DFT results

formula  symmetry  system  method  remark  surface energy [J/m²]
TiIn  P4/mmm  (110) surface, 6.3 Å film  DFT (PBEsol)  -  1.44
hexagonal Lu2O3  -  (0001) surface plane, t_film = 17.2 Å  PET-OMAD-S (machine-learned potential)  -  0.35
RhCo  R-3m, #166  (10-10) surface plane, t_film = 4.6 Å  DFT (PBE)  -  2.19
NbWSi4  C2/m, #12  (100) surface plane, t_film = 12.0 Å  DFT-LDA  doubtful: it includes the strain energy of another functional's geometry  2.38